Simulation summary

Bi₂Te₂Se, free-standing 2D crystal, biaxial in-plane strain ε = +0.8% by r2SCAN+D3(BJ) -> E(ε) − E(0) 0.772 meV per atom, average in-plane stress σ2D (+ tensile, − compressive) 0.649 N/m
Mg₆SeTe₅ (Cmmm), biaxial ε∥ = +1.6%, (001) plane by MACE-MPA-0 (machine-learned potential) -> E(ε) − E(0) 2.819 meV per atom, avg. in-plane stress (+ = tension) 1.046 GPa
Fe₆PtNi (P4/mmm), -2.25% equibiaxial strain in (110), other strain components zero by EAM (force field) (remark: doubtful: it relaxed to a cell whose proportions differ from the given one's by over 8%) -> E(ε) − E(0) 15.48 meV per atom, avg. in-plane stress (+ = tension) -10.02 GPa
cubic perovskite RbZnF3 (Pm-3m), +1% biaxial strain in the (110) plane by PET-OMAD-S (machine-learned potential) -> E(ε) − E(0) 1.163 meV per atom, avg. in-plane stress (+ = tension) 1.327 GPa
BaSr₃F₈ (R-3m), biaxial ε∥ = +1%, (0001) plane by GGA-PBEsol -> E(ε) − E(0) 0.821 meV per atom, avg. in-plane stress (+ = tension) 1.083 GPa
Al₅BN₆ (R3), +2.4% axial strain in the [0001] direction by PET-MAD-S 1.6+D3(BJ) (machine-learned potential) -> E(ε) − E(0) 5.698 meV per atom, stress along the uniaxial loading direction (positive for tension) 8.149 GPa
W₃MoSe₄Te₄ (Pmm2), biaxial ε∥ = +3%, (010) plane by PBE+D3(BJ) (remark: doubtful) -> E(ε) − E(0) 21.34 meV per atom
B₂NP (R3m), biaxial ε∥ = -1.6%, (0001) plane by GGA-PBEsol -> E(ε) − E(0) 7.560 meV per atom, avg. in-plane stress (+ = tension) -8.531 GPa
AlB₅N₃P₃ (Cm), biaxial ε∥ = -2.4%, (001) plane by PBE+D3(BJ) -> E(ε) − E(0) 11.08 meV per atom, avg. in-plane stress (+ = tension) -6.309 GPa
TaW₃Ag (Cm), +2% strain along [001], no Poisson relaxation by PET-OMAD-S (machine-learned potential) -> E(ε) − E(0) 7.505 meV per atom, stress along the uniaxial loading direction (positive for tension) 7.263 GPa
NiPd (P-3m1), -1% axial strain in the [11-20] direction by CHGNet 0.3.0 (machine-learned potential) -> E(ε) − E(0) 0.538 meV per atom, stress along the uniaxial loading direction (positive for tension) -1.319 GPa
V₂MoReS₈, free-standing 2D crystal, uniaxially strained in-plane by +3%, normal to a shortest lattice vector by CHGNet 0.3.0 (machine-learned potential) -> E(ε) − E(0) 3.909 meV per atom, uniaxial stress (tension positive) 1.377 N/m